First-principles data

When the reaction Ta-O-H* + SiH(NMe2)3 → Ta-O-SiH(NMe2)2* + HNMe2 (next cycle's ligand exchange; following O-H* + TaCl5 → O-TaCl4* + HCl and then O-TaCl4* + H2O → O-TaCl3(OH)* + HCl and then O-TaCl3(OH)* + H2O → O-TaCl2(OH)2* + HCl and then O-TaCl2(OH)2* + H2O → O-TaCl(OH)3* + HCl and then O-TaCl(OH)3* + H2O → O-Ta(OH)4* + HCl; the grafted Ta is bonded to one O and one OH of the surface) on α-cristobalite SiO2(101) with 4.9 single silanols per nm² (1.63 nm² cell) is calculated with RPBE//r2SCAN+rVV10 (remark: r2SCAN+rVV10 missed its lab check on barriers; a barrierless path may exist; a higher saddle may lie on the way; the saddle covers only a later part of the step), the activation barrier (from the adsorbed state) is 0.31 eV, the transition-state energy (relative to the separated reactants) is 0.47 eV and the overall barrier (largest rise from any state to a later one, desorption included) is 0.47 eV.
We ran HSE06 on N on O's site in amorphous In-Ga-Zn oxide (In:Ga:Zn = 2:3:1) (remark: a learned potential made the glass; not checked against measurements, and a related check on crystals missed; a single hole may be bound too weakly) and found that its standard deviation over sites of the effective correlation energy U is 0.71 eV.
We ran HSE06 on Nb on Mg's site in MgO in Fm-3m (net spin 1 μB at charge +2 and 2 μB at charge +1) (remark: such values missed their lab check) and found that its relaxation energy (charge +2, from the geometry of charge +1) is 1.26 eV, its Huang Rhys factor (charge +2, from the geometry of charge +1) is 15, its effective phonon energy (charge +2, along the +2/+1 configuration coordinate) is 80 meV, its relaxation energy (charge +1, from the geometry of charge +2) is 1.29 eV, its Huang Rhys factor (charge +1, from the geometry of charge +2) is 16 and its effective phonon energy (charge +1, along the +2/+1 configuration coordinate) is 78 meV.
When the dissociation of adsorbed Al(CH3)2Cl into adsorbed Al(CH3)2 and Cl on Al/Rh-terminated RhAl(110) with 15.8 preadsorbed Al atoms per nm² (A = 1.01 nm²) is calculated with harmonic transition-state theory on optB88-vdW//rev-vdW-DF2 (remark: the same calculation in rev-vdW-DF2 missed its lab check on clean surfaces' barriers; the surface itself rearranges; may be too fast, as any rise to the separated fragments isn't counted), the log10 of the forward rate constant in s⁻¹ (200 °C) is 10.5, the log10 of the forward rate constant in s⁻¹ (300 °C) is 11.0, the log10 of the forward rate constant in s⁻¹ (400 °C) is 11.3 and the log10 of the reaction probability per collision from the gas (300 °C) is 0.0.
When the reaction Al(CH3CH(CH2)CH3)3* → Al(CH3CH(CH2)CH3)2* + CH3CH(CH2)CH3* on Al-terminated RuAl(100) precovered with 1.9 acac per nm² (1.61 nm² cell, acac: acetylacetonate) is calculated with harmonic transition-state theory on rev-vdW-DF2 (remark: this method missed its lab check on clean surfaces' barriers; the barrier may be too high, as the path starts above the reactants' lowest state; any barrier to entering the layer is left out; only an estimate, as no saddle converged; may be too fast, as any rise to the separated fragments isn't counted), the log10 of the reaction probability per collision from the gas (300 °C, if the layer doesn't block it) is -2.1.
We ran LAK with a full core hole on r2SCAN geometries on an O atom (neighbours Ga at 1.85 Å (which has 4 O), In at 2.07 Å (6 O), In at 2.14 Å (6 O)) in amorphous indium gallium zinc oxide with an atomic ratio of In:Ga:Zn = 3:1:1 (melt-quench model no. 5, without defects, 1 eV smearing, energy calibration from the experimental ZnO peak position) (remark: not checked against measurements; a learned potential made the glass) and found that its peak cross-section of the O K-edge absorption (1st of 2 peaks) is 1.37 Mb and its peak cross-section of the O K-edge absorption (2nd of 2 peaks) is 0.80 Mb.
We ran harmonic transition-state theory on r2SCAN+rVV10//rev-vdW-DF2 on the reaction Ru(cymene)(tmm)* → Ru(cyclo[C(CH(CH3)2)CHCHC(CH2)CHCH])(tmm)* + H* on Ru(0001) precovered with 10.1 H per nm² (1.59 nm² cell, cymene: p-cymene, tmm: trimethylenemethane) (remark: the same calculation in rev-vdW-DF2 missed its lab check on clean surfaces' barriers; the search may have missed a lower arrangement of the layer; may be too fast, as any rise to the separated fragments isn't counted) and found that its log10 of the forward rate constant in s⁻¹ (200 °C) is 10.6, its log10 of the forward rate constant in s⁻¹ (300 °C) is 11.0 and its log10 of the forward rate constant in s⁻¹ (400 °C) is 11.4.
When a Ga atom (with a share of the trapped electrons; neighbours O at 1.85, 1.91 and 1.92 Å; nearest metal Ga at 2.37 Å; 1.66 Å from the defect) at an O vacancy holding one H (charge -1; as H on metal; the missing O was bonded to 3 Ga; nearest metals Ga at 1.7 Å, Ga at 1.7 Å, Ga at 1.7 Å, Ga at 3.5 Å and Ga at 3.7 Å) in amorphous indium gallium zinc oxide with an atomic ratio of In:Ga:Zn = 1:4:1 is calculated with r2SCAN (remark: a learned potential made the glass; metals trap two of the electrons, and in HSE06 such forms are almost never as stable as charge +1), the gain of s electrons in the atom's sphere (relative to the same atom without the defect) is 0.16.
When the reaction PtCl2(CO)2* → PtCl2(CO)* + CO* on Si-terminated PtSi(011) (axes b < a < c) precovered with 17.7 Pt per nm² (A = 1.58 nm²) is calculated with harmonic transition-state theory on rev-vdW-DF2 (remark: this method missed its lab check on clean surfaces' barriers; the surface itself rearranges; may be too fast, as any rise to the separated fragments isn't counted), the log10 of the reaction probability per collision from the gas (300 °C) is 0.0.
We ran r2SCAN + transition-state theory with a kT/h prefactor on a Ge dangling bond with mixed back-bonding (two Si, one Ge) near SiO2-covered relaxed Si0.5Ge0.5(001) (0.5 Å into the Si0.5Ge0.5 from interface 2, total charge 0, reaction: Ge-H + H2O → Ge-OH + H2) (remark: one path at one site in one model; the products have a lower arrangement; not checked against measurements) and found that its log10 of the zero-point-corrected reverse rate per second (at 125 °C) is 0.1 and its log10 of the zero-point-corrected reverse rate per second (at 400 °C) is 5.6.
When Si on a lattice site next to a lattice vacancy (SiC–VC) in carbon (C) in Fd-3m (total magnetic moment 1 μB for q = -1 and 0 μB for q = -2) is calculated with HSE06, the transition level above valence band (-1/-2) is 2.27 eV and the transition level below conduction band (-1/-2) is 3.02 eV.
When rock salt GaN with Ca on 18.8% of the cation sites and compensating vacancies on 6.25% of the N sites (stress-free, one quasi-random Ga39Ca9N45 cell) is calculated with r2SCAN+rVV10 (remark: the same calculation in HSE06 missed its lab check), the calculated band gap (counting any defect levels) is 1.22 eV.